{"formula": "amorphous Al2O3 with 7.2 F per nm²", "case": "surface F atom (bonded to Al, and to Ga of the adsorbate; 0.5 Å below the adsorbate-free surface's top heavy atom) beside reacted GaMe3 (split into C2H6Ga (on F) and CH3 (on Al)), coverage 0.90 per nm²", "xc": "r2SCAN+rVV10", "remark": "one small patch, and a learned potential made the glass; the surface is metastable, as it has a lower form; other products may be lower", "F–Al bond length [Å]": 1.77, "F–Ga(ads) bond length [Å]": 1.96}